Computed values

single gas-phase pair of neutral Ni and Xe atoms, lowest electronic state found by scalar-relativistic r²SCAN => HOMO level at 0.7 Å separation -1.67 eV, HOMO level at 0.8 Å separation -3.55 eV, HOMO level at 0.9 Å separation -4.97 eV, HOMO level at 1 Å separation -5.17 eV, HOMO level at 1.1 Å separation -5.68 eV, HOMO level at 1.2 Å separation -6.51 eV
an isolated pair of neutral Ti and Sn atoms, lowest electronic state found by scalar-relativistic r²SCAN => HOMO level at 1.2 Å separation -4.05 eV, HOMO level at 1.3 Å separation -3.68 eV, HOMO level at 1.4 Å separation -4.14 eV, HOMO level at 1.5 Å separation -4.12 eV, HOMO level at 1.6 Å separation -4.13 eV, HOMO level at 1.8 Å separation -4.13 eV
single gas-phase pair of neutral Zr and Pb atoms, lowest electronic state found by scalar-relativistic r²SCAN => HOMO level at 0.8 Å separation -4.35 eV, HOMO level at 0.9 Å separation -4.32 eV, HOMO level at 1 Å separation -4.31 eV, HOMO level at 1.1 Å separation -4.26 eV, HOMO level at 1.2 Å separation -4.18 eV, HOMO level at 1.3 Å separation -4.12 eV
single gas-phase pair of neutral H and Ta atoms, lowest electronic state found by scalar-relativistic r²SCAN => HOMO level at 0.07 Å separation -4.19 eV, HOMO level at 0.1 Å separation -4.18 eV, HOMO level at 0.125 Å separation -4.16 eV, HOMO level at 0.15 Å separation -4.12 eV, HOMO level at 0.2 Å separation -4.05 eV, HOMO level at 0.25 Å separation -4.00 eV